DFT results

[r²SCAN] TaTiNbAu (P4mm, no. 99): ρ_calc = 12.36 g/cc, ⟨dNN⟩ = 2.804 Å, cell parameter a = 3.334 Å, c = 6.267 Å, mean Ta-site bond distance (CN = 14) = 3.025 Å